compound; symmetry; system; theory; remark; result
Al; Fm-3m; in biaxial tension in (100), equal strains in the plane, free along its normal; r2SCAN; -; "distance between the Al-Al neighbours that the load stretches most (at 0% biaxial strain) 2.820 Å; distance between the Al-Al neighbours that the load stretches most (at 0.8% biaxial strain) 2.843 Å; distance between the Al-Al neighbours that the load stretches most (at 2% biaxial strain) 2.876 Å; distance between the Al-Al neighbours that the load stretches most (at 4% biaxial strain) 2.933 Å; distance between the Al-Al neighbours that the load stretches most (at 6% biaxial strain) 2.989 Å; distance between the Al-Al neighbours that the load stretches most (at 8% biaxial strain) 3.046 Å"
cubic intermetallic PtAl2; Fm-3m, No. 225; fluorite structure, uniaxial tension along [100], all other stress components relaxed; r2SCAN; past the first instability in r2SCAN; "distance between the Al-Al neighbours that the load stretches most (at 55% tensile strain) 4.572 Å; distance between the Al-Al neighbours that the load stretches most (at 57.5% tensile strain) 4.645 Å; distance between the Al-Al neighbours that the load stretches most (at 60% tensile strain) 4.719 Å; distance between the Al-Al neighbours that the load stretches most (at 62.5% tensile strain) 4.793 Å"